Calculations on L12 PtNi3 (Pm-3m) (+2% biaxial strain in the (110) plane, other dimensions held) with PBEsol yield a net spin moment of 0.62 μB/atom. As measured, unstrained PtNi3 (Cu3Au type (L1_2), ordered, Pm-3m) has a saturation moment per atom of 0.38 μB (annealed, ordered; extrapolated to 0 K).

With r2SCAN, we obtain for Ba4SSe3 (R-3m) (with the lattice vectors of Pb4SSe3) a lowest q = 0 optical phonon frequency ν_opt (minus sign if imaginary) of 72.64 cm-1.

With PET-OMat-S (machine-learned potential), we obtain for Cu3Sn4 (C2/m) a B0 of 68 GPa.

With LDA, we obtain for Au4SrAs2 (R-3m) an E_f of -0.29 eV/atom.

Calculations on Ti2CoGa (F-43m) with r2SCAN (remark: doubtful) yield a DOS near EF (about ±0.2 eV) of 0.633 states/eV per atom, a mean magnitude of the group velocity on the Fermi surface of 1.785 10⁵ m/s, a spin polarization P close to the Fermi level of 96.52 % and a largest local magnetic moment (spin contribution) of 1.359 Bohr magnetons.

Calculations on VIr2Ni2 (C2/m) with r2SCAN+rVV10 yield a V/N of 12.4 Å^3/atom.

Calculations on HfZrO4 (Cmmm) (+1.5% biaxial strain in the (100) plane, other dimensions held) with HSE06 yield a computed band gap Eg of 5.10 eV.

With HSE06, we obtain for RuB2 (Pmmn) (+1% biaxial strain in the (100) plane) a DOS near EF (about ±0.2 eV) of 0.119 states/eV per atom, an energy relative to the unstrained structure of 3.869 meV per atom and a mean biaxial stress (tension positive) of 6.890 GPa.

With HSE06, we obtain for ScAu5 (P-62m) a computed band gap Eg of 0.00 eV.

Calculations on Si6GeC5 (P31m) (+1.5% shear strain between [1-100] and [0001]) with HSE06 yield a computed direct gap Eg,dir of 2.238 eV, an energy relative to the unstrained structure of 1.045 meV per atom and a shear stress σs of 1.908 GPa.

Calculations on SrMg2InSn (I4mm) with PET-OMAD-S (machine-learned potential) yield a B0 of 38 GPa.

Calculations on Sr2CuInO3S (P4/nmm) (-0.8% biaxial strain in the (001) plane) with r2SCAN yield a lowest q = 0 optical phonon frequency ν_opt (minus sign if imaginary) of 18.74 cm-1.